Calculated properties

Tm2Hg (Pnma) by r²SCAN, with independent particles => thin-film extinction coefficient (k) at λ = 365 nm 2.48, n (film, λ = 365 nm) 2.16
PdVO3 (P-1) by r²SCAN+U => formation enthalpy -1.63 eV per atom
CdAs2O6 (cadmium metaarsenate) (P-31m) by a thermal average over PBEsol's bands (fitted to HSE06's) => electron conductivity effective mass (HSE06) 0.300 mₑ
Nd5Pd2O12 (C2/m) by r2SCAN meta-GGA (remark: 4f moments left out) => largest local moment 0.13 μB
Nd2Rh3Pb5 (Cmc21) by Meep, on r²SCAN => polarization extinction ratio (PER) of the wire grid at 365 nm 30.9 dB, transmission of the wire grid at 365 nm 65 %
Zn2GeSiN4 (P21) by Boltzmann equation in r²SCAN => relative coherence contribution to the lattice thermal conductivity at 300 K (BTE, r2SCAN) 0.32 %, anisotropy factor κ_lat(max)/κ_lat(min) at T = 300 K from the BTE with the r2SCAN meta-GGA 1.21, lattice thermal conductivity along the least conductive direction at 300 K (r2SCAN) 43.9 W/(m·K), average phonon linewidth-to-frequency ratio at 300 K from the Boltzmann transport equation with r2SCAN 0.66 %, Tr(κL)/3 at 300 K from DFT (r2SCAN) and the Boltzmann transport equation 47.68 W/(m·K)
CoGa4Al (I4/mcm) by r2SCAN meta-GGA => crystallographic density Dx 6.59 g cm⁻³, decomposition energy (negative if stable) 39 meV/atom, cohesion energy 3.42 eV per atom, density of states at the Fermi level 0.39 per eV per atom
BaCdGa4O8 (P-31m) by r²SCANh => mean atomic volume 13.3 Å3/atom